{"compound": "Fe3F8·2H2O", "space_group": "P-1, triclinic", "method": "HSE06", "high-frequency dielectric constant": 2.50, "refractive index (RI)": 1.58, "optical anisotropy Δn": 0.091, "reflectivity below the band gap": 0.051, "electronic polarizability [Å³ per formula unit]": 14.7}
{"compound": "BaCa2F8", "space_group": "C2/m, monoclinic", "method": "HSE06", "high-frequency dielectric constant": 2.38, "refractive index (RI)": 1.54, "optical anisotropy Δn": 0.223, "reflectivity below the band gap": 0.046, "electronic polarizability [Å³ per formula unit]": 12.2}
{"compound": "BaBAsO5", "space_group": "P3_121, trigonal", "method": "r2SCAN", "high-frequency dielectric constant": 2.94, "ionic permittivity": 5.65, "refractive index (RI)": 1.72, "optical anisotropy Δn": 0.031, "reflectivity below the band gap": 0.069, "electronic polarizability [Å³ per formula unit]": 10.3}
{"compound": "Pb4Zr3TiO12", "space_group": "Pm, monoclinic", "method": "HSE06", "high-frequency dielectric constant": 5.27, "refractive index (RI)": 2.29, "optical anisotropy Δn": 0.062, "reflectivity below the band gap": 0.154, "electronic polarizability [Å³ per formula unit]": 39.8}